Task: estimate the DD-PBE0 on HSE06 geometries result for a substitutional N impurity at the O site in alpha-Al2O3 (R-3c) (charge +2, spin 1/2, about C1 symmetry, nucleus: Al with 5 O at 1.85 to 1.99 Å and 1 N at 1.96 Å, 1.96 Å from the atom with the most spin) (remark: the isotropic part lacks core polarization).
Answer: a_iso(²⁷Al) -20.9 MHz and axial part b of the aluminum-27 hyperfine interaction (A∥ = A_iso + 2b) 0.52 MHz

Task: estimate the PBEsol on HSE06 geometries result for a substitutional O impurity at the N site complexed with H at an interstitial site in wurtzite AlN (charge +1, spin 1/2, about Cs symmetry, nucleus: Al with 4 N at 1.88 to 1.90 Å, 3.96 Å from the atom with the most spin, mean of 2 alike) (remark: this charge is never the stable one; the isotropic part lacks core polarization).
Answer: a_iso(²⁷Al) 30.3 MHz and axial part b of the aluminum-27 hyperfine interaction (A∥ = A_iso + 2b) 3.28 MHz